GaN–amorphous Zr0.7Nb0.3O1.31N0.56 interface; r2SCAN with hybrid band edges (remark: a learned potential made the glass; this method failed a lab check: barrier for electrons); conduction-edge offset (barrier for electrons) 0.121 eV
the interface of ZrSi2(010) on Si(001); HSE (remark: an idealized interface; the same calculation in r2SCAN failed its lab check); electron SBH 0.38 eV; hole Schottky barrier height 0.77 eV
P-3m1 Ag2F(10-10) on R3m InGaZnO4(11-20); r2SCAN+rVV10 with HSE06 band edges (remark: this method failed a lab check: a barrier's change between two metals on one substrate); n-type Schottky barrier 0.52 eV; p-type Schottky barrier 2.46 eV
rhombohedral Pt2Te3(0001)/orthorhombic GeS(001) stack; r2SCAN+rVV10 with HSE06 band edges (remark: this method failed a lab check: a barrier's change between two metals on one substrate); n-type Schottky barrier 1.21 eV; p-type Schottky barrier 0.48 eV
Ti2AlN/GaAs(001) stack; r2SCAN with HSE06 band edges (remark: this method failed a lab check: a barrier's change between two contacts on one III–V crystal; this method failed a lab check: a barrier's change between two nitrides or other such compounds on Si or Ge); n-type Schottky barrier 0.48 eV; p-type Schottky barrier 0.75 eV
monolayer WS2/Sb(01-12); r2SCAN+rVV10 with HSE06 band edges (remark: this method failed a lab check: a barrier's change between two contacts, against spectra); n-type Schottky barrier 0.467 eV; p-type Schottky barrier 1.60 eV
VB/6H-SiC(0001) stack; r2SCAN with HSE06 band edges (remark: this method failed its lab check); n-type Schottky barrier 1.08 eV; p-type Schottky barrier 1.83 eV
monolayer Sb2Te3 on Mo(110); r2SCAN+rVV10 with HSE06 band edges (remark: the sheet didn't stay whole; this method failed a lab check: a barrier's change between two contacts, against spectra); n-type Schottky barrier -0.343 eV; p-type Schottky barrier 1.077 eV
Fm-3m Rh(100) on I-42d CdSnP2(100); r2SCAN+rVV10 with HSE06 band edges (remark: this method failed a lab check: a barrier's change between two metals on one substrate); n-type Schottky barrier 0.46 eV; p-type Schottky barrier 0.73 eV
Ti3SiC2/Ga2AsP(110) stack; r2SCAN with HSE06 band edges (remark: this method failed a lab check: a barrier's change between two contacts on one III–V crystal; this method failed a lab check: a barrier's change between two nitrides or other such compounds on Si or Ge); n-type Schottky barrier 0.76 eV; p-type Schottky barrier 1.04 eV
HfOs/3C-SiC(110) stack; r2SCAN with HSE06 band edges (remark: this method failed its lab check); n-type Schottky barrier 0.18 eV; p-type Schottky barrier 2.05 eV
PdIn/Si(001) stack; r2SCAN with HSE06 band edges (remark: this method failed its lab check); n-type Schottky barrier 0.66 eV; p-type Schottky barrier 0.46 eV
ZrNi2Ga on GaN(000-1); r2SCAN with HSE06 band edges (remark: this method failed its lab check); n-type Schottky barrier 1.14 eV; p-type Schottky barrier 2.01 eV
NiGe(212)/Ge(001) contact with C dopant atoms on interfacial Ge sites, impurity sheet density 1.55×10¹⁴ cm⁻²; r²SCAN (remark: another sort of site lies lower; the Fermi level reaches a band edge; a lone dopant may differ; an idealized interface; this method failed its lab check); electron SBH 0.36 eV; hole Schottky barrier height 0.00 eV
MoNi4/ZnO(10-10) stack; r2SCAN with HSE06 band edges (remark: this method failed its lab check); n-type Schottky barrier -0.05 eV; p-type Schottky barrier 2.55 eV
Hf5Si3 on Si(110), with segregated Sn; r2SCAN with HSE06 band edges (remark: this method failed its lab check); n-type Schottky barrier 0.38 eV; p-type Schottky barrier 0.74 eV
bcc Li(110)/rhombohedral MgAl2Se4(0001) stack; r2SCAN+rVV10 with HSE06 band edges (remark: this method failed a lab check: a barrier's change between two metals on one substrate); n-type Schottky barrier -0.16 eV; p-type Schottky barrier 2.12 eV
GaN–amorphous Dy0.8Ta0.2O1.7 interface; r2SCAN with hybrid band edges (remark: a learned potential made the glass; this method failed a lab check: barrier for electrons; 4f levels left out); conduction-edge offset (barrier for electrons) 1.621 eV
tetragonal Ba2Nb5O9(001)/trigonal CaZn2P2(0001) stack; r2SCAN+rVV10 with HSE06 band edges (remark: this method failed a lab check: a barrier's change between two metals on one substrate); n-type Schottky barrier 0.36 eV; p-type Schottky barrier 1.14 eV
Hf5Si3/Si(001) stack, with In segregation; r2SCAN with HSE06 band edges (remark: this method failed its lab check); n-type Schottky barrier 0.33 eV; p-type Schottky barrier 0.79 eV
orthorhombic IrSi(011)/tetragonal AgYTe2(101) stack; r2SCAN+rVV10 with HSE06 band edges (remark: this method failed a lab check: a barrier's change between two metals on one substrate); n-type Schottky barrier 0.92 eV; p-type Schottky barrier 0.52 eV
tetragonal Y2BiO2(001)/orthorhombic RuP2(101) stack; r2SCAN+rVV10 with HSE06 band edges (remark: this method failed a lab check: a barrier's change between two metals on one substrate); n-type Schottky barrier 0.45 eV; p-type Schottky barrier 0.60 eV
In(101) on ZnWO4(010) (wolframite structure); r2SCAN+rVV10 with HSE06 band edges; n-type Schottky barrier 0.44 eV
cubic TmAu(110)/cubic CdS(110) stack; r2SCAN+rVV10 with HSE06 band edges (remark: this method failed a lab check: a barrier's change between two metals on one substrate; 4f levels left out); n-type Schottky barrier -0.07 eV; p-type Schottky barrier 2.18 eV